Simulation summary

## B2 TiCo in Pm-3m, +2% biaxial strain in the (110) plane
DFT (r2SCAN) results
magnetic moment: 0.4 μ_B/atom